ScPtCu2 (P4/mmm) (P = 10 GPa) was studied in PBEsol (remark: without LO-TO splitting), where its highest Γ-point phonon frequency equals 280 cm^-1. Measurements on unstrained Hg3Se2Cl2 (I213) find a band gap of 3.2 eV. Within PBEsol, Hg3Se2Cl2 (I213) (on the lattice of Hg3Te2Cl2) is found to have a theoretical bandgap energy of 1.8 eV. NaLi2BiBr6 (R-3) (+0.75% biaxial strain in the (0001) plane) was studied in r2SCAN+SOC, where its E_strained − E_unstrained equals 0.405 meV atom⁻¹ and its average in-plane stress (σxx + σyy)/2 (tensile > 0) equals 0.291 GPa. Within r2SCAN, Ca3Ag2Al (Cmmm) is found to have a theoretical density of 3.976 g/cm^3, an average nearest-neighbour interatomic distance of 3.160 Å, an a of 5.273 Å, a unit-cell parameter b of 15.78 Å, a lattice constant c of 3.643 Å and a mean bond length between the Al site and its 8 nearest neighbours of 3.217 Å. Within PET-MAD-S 1.6 (machine-learned potential), Pd5Al (C2/m) (at the lattice parameters of Pd5Sn) (remark: without LO-TO splitting) is found to have a highest Γ-point phonon frequency of 194 cm^-1. Within r2SCAN, SrCaAuAs (F-43m) is found to have an orientationally averaged effective hole mass (harmonic average) of 0.147 m_e. La3Zn2Sn (P4/mmm) (at the lattice parameters of La3Zn2Al) was studied in HSE03, where its theoretical bandgap energy equals 0.0 eV. FrLiHgS2 (I-4m2) ([110], [001] shear strain component = +0.75%) was studied in MS-B86bl, where its E_strained − E_unstrained equals -0.006 meV atom⁻¹ and its shearing stress (τ) equals 0.055 GPa.